Computed values

Cd3 Se1 Te2 (space group Cm), -1% uniaxial strain along [001]
functional: DFT-PBEsol
longest center-to-vertex distance in the Se coordination polyhedron: 2.673 Å
average strain perpendicular to the loading direction: 0.407 %